DFT results

Formula & Symmetry & Case & Functional & Remark & Result & measured \\
\hline
HfSnO₄ & Cmmm, #65 & - & DD-RSH-CAM & - & computed Eg (direct) 5.334 eV & - \\
Ca₃Cd₂As₄ & C2/m, #12 & - & GAM & - & formation energy from the elements -0.40 eV atom⁻¹ & - \\
Co2CuAl & Fmmm & - & PBEsol+DMFT & - & long-time d-shell moment in the paramagnet (maximum over sites) 0.809 μ_B; maximum instantaneous local moment of a d shell 1.537 μ_B; quasiparticle mass enhancement factor m*/mb 2.518 & - \\
Cr₂Mn₃Al & P4/mmm, #123 & - & PET-OMat-S (machine-learned potential) & - & wavenumber of the lowest-lying optical phonon at the Brillouin zone centre (negative if imaginary) 134.6 cm^-1 & - \\
SrCaZrPbO6 & R3 & -0.8% uniaxial strain along [1-100] & HSEsol+SOC & - & computed bandgap 3.90 eV & - \\
CuPdAg4 & Pmmm & - & SevenNet-0 (machine-learned potential) & - & average volume per atom 16.6 A^3/atom & - \\
MgHfSb & P4/nmm & - & PBEsol & - & ab-plane ρ × λ 21.31 10⁻¹⁶ Ω m²; c-axis resistivity scaling figure of merit (ρ0λ) 282.4 10⁻¹⁶ Ω m²; Poisson's ratio from the Hill-averaged bulk and shear moduli 0.272; longitudinal wave velocity of the polycrystalline aggregate 4.088 km/s; polycrystalline shear wave velocity 2.287 km/s; θD^el 269.5 K & - \\
In4GaAsSb4 & R3m & at 3 GPa & PBEsol & without LO-TO splitting & highest phonon wavenumber at q = 0 (without LO–TO splitting) 221 cm^-1 & - \\
CsKAuSb & Ama2, #40 & - & MACE-MPA-0 (machine-learned potential) & - & bulk modulus K 16 GPa & - \\
RbLiZnO₂ & P3m1, #156 & - & r²SCAN & - & formation energy from the elements -1.65 eV atom⁻¹ & - \\
Al2In2BiAsSb2 & Fmm2 & - & LDA & doubtful: the gap is so narrow that the bands may be inverted & electron effective mass 0.02 m_0 & - \\
La2Hf2O7 & Fd-3m & on the lattice of Lu2Hf2O7 & PBEsol & - & computed bandgap 4.04 eV & La2Hf2O7 (Fd-3m): band gap = 5.6 eV (film, photoconductivity) \\
TaMoAu2 & Cmmm & - & PET-OMAD-S (machine-learned potential) & - & G_Hill 82.85 GPa; Young's modulus (Voigt–Reuss–Hill average) 220.7 GPa; Poisson's ratio from the Hill-averaged bulk and shear moduli 0.332; longitudinal wave velocity of the polycrystalline aggregate 4.388 km/s; polycrystalline shear wave velocity 2.201 km/s; θD^el 290.0 K & - \\
TiNiCuAl & F4̄3m, #216 & - & PET-OMAD-S (machine-learned potential) & - & average volume per atom 12.8 A^3/atom & - \\
Ba₃Ti₂Se₆ & I4/mmm, #139 & lattice parameters set to Ba₃Ti₂S₆ values & PBEsol & - & wavenumber of the lowest-lying optical phonon at the Brillouin zone centre (negative if imaginary) 39.35 cm^-1 & - \\
TiVC & R3̄m, #166 & - & HSE06 & - & computed bandgap 0.00 eV & - \\